First-principles data

We ran ωB97M-V//ωB97X-D3(BJ) on gaseous MgMe2 (name: dimethylmagnesium) (remark: the ion is at best metastable) and found that its magnesium 3s content of the orbital containing the added electron in the relaxed negative ion is 39 %, its carbon 2p content of the orbital containing the added electron in the relaxed negative ion is 9 %, its carbon 2s content of the orbital containing the added electron in the relaxed negative ion is 6 %, its proportion of the added electron's orbital lying outside the occupied shells of the free atoms at the optimized anion geometry is 46 % and its RMS orbital radius of the additional electron in the relaxed negative ion is 3.4 angstrom. We ran ωB97M-V//ωB97X-D3(BJ) on gaseous Mg(OAc) (name: (acetato)magnesium) and found that its magnesium 3s content of the orbital containing the added electron in the relaxed negative ion is 79 %, its oxygen 2p content of the orbital containing the added electron in the relaxed negative ion is 6 %, its proportion of the added electron's orbital lying outside the occupied shells of the free atoms at the optimized anion geometry is 13 % and its RMS orbital radius of the additional electron in the relaxed negative ion is 2.4 angstrom.